Computed values

1. cesium calcium tin oxide Cs2CaSnO4 (space group No. 2), P-1 atomic arrangement: DFT (r2SCAN) energy per atom referenced to the P2/m atomic arrangement -17.33 meV atom⁻¹
2. Ru-Ni-Cu compound RuNiCu (space group No. 44): optB88-vdW electronic density of states near the Fermi level (within about 0.2 eV) 1.574 states/eV per atom, avg. Fermi velocity vF 1.981 10⁵ m/s
3. Au2MgSiS2TeSe (space group No. 9): DFT (PBEsol) V/N 23.9 Å³/atom
4. BaPtN (space group P42/mmc): DFT-LDA formation energy from the elements -1.02 eV/atom
5. KBaP (space group F-43m): hybrid DFT (HSE06) V/N 37.1 Å³/atom
6. barium hafnium selenide Ba2HfSe4 (space group No. 11), +2.25% [100]/[010] shear strain: DFT (PBEsol) calculated Eg 1.93 eV
7. Mg2GeSiO6 (space group No. 9), under uniaxial strain of +2.4% in the [001] direction, other dimensions fixed: DFT (r2SCAN) ⟨dNN⟩ 1.753 Å, shortest bond length from Mg to its first coordination sphere 2.017 Å, longest Mg bond length in the first coordination shell 2.519 Å
8. In4NAs2Sb (space group No. 160): hybrid DFT (HSE06) electronic density of states near the Fermi level (within about 0.2 eV) 0.093 states/eV per atom
9. strontium magnesium iridium silicide SrMg2Ir4Si4 (space group No. 121), under 2.5 GPa pressure: DFT (r2SCAN) V/N 17.6 Å³/atom
10. SnSiO4 (space group No. 150): WC (remark: doubtful: it includes the strain energy of another functional's geometry) energy per atom referenced to the P63 atomic arrangement 2.112 meV atom⁻¹
11. VNO2F6 (space group Cmmm): HSE06+D3 calculated direct band gap 5.133 eV
12. C5H5ClIN (space group No. 11), -0.75% strain applied along the [001] axis: rVV10 calculated Eg 1.98 eV